DFT results

Within rev-vdW-DF2, CHC* → CH* + C* on θ-CuAl2(101) (Al/Cu termination) (remark: the saddle has no imaginary mode on a rigid slab; the surface itself rearranges) is found to have a TS bond distance of the cleaving C–C bond of 2.33 Å, a net charge on the adsorbate at the saddle point (Bader partitioning) of -3.63 e and a ZPE correction to Ea,fwd of -0.07 eV.